Simulation summary

- Au3Ag7Sn (P3m1), point defect V_Ag⁰ (next to 8 Ag, 2 Au and 1 Sn), 33-atom cell: DFT-r2SCAN mean outward shift of the defect site's first shell of neighbours -0.037 Å, largest shift of a host atom 0.079 Å
- Sc2Hf2N3 (C2/m), (001) face, 10.8 Å film: HISS calculated band gap 0.00 eV
- Au4AgCu2 (Pbam), point defect Ag_Cu⁰, 28-atom cell: DFT-HSE06 density of states within about 0.4 eV of the Fermi level 0.254 states/eV per atom
- EuCoO3 perovskite, (100) face, 10.6 Å film: DFT-r2SCAN calculated band gap 0.00 eV
- K2UF6 (P-62m): DFT-PBEsol net moment 0.22 μB/atom
- TiFeNiAl (F-43m), neutral Al vacancy, 32-atom cell: DFT-r2SCAN density of states within about 0.4 eV of the Fermi level 0.520 states/eV per atom, spin polarisation near the Fermi level 31.99 %, net spin moment of the cell 5.017 μB, largest spin moment on one atom 1.061 μB
- La5Ga2 (C2/c), point defect In_Ga, 1 in 8: SCAN+rVV10 (remark: doubtful: it includes the strain energy of another functional's geometry) substitution energy -0.13 eV
- UV2 (Fd-3m), point defect Lu_U, 1 in 8: PBEsol+SOC substitution energy 0.65 eV
- Fe2P-type Pd2Ge, point defect Al_Pd (4-fold site), 8.33% Al: DFT-HSE06 density of states within about 0.4 eV of the Fermi level 0.215 states/eV per atom
- Ti2ZnAl3 (P63/mmc): PET-OMAD-S (machine-learned potential) volume 15.3 Å³/atom
- Ca2RuIr3Si4 (P-4m2): DFT-r2SCAN lattice constant a 4.155 Å, lattice constant c 9.707 Å
- Y4Zr3O12 (R-3), (10-11) face, 9.6 Å film: SevenNet-0+D3(BJ) (machine-learned potential) surface energy 1.55 J/m2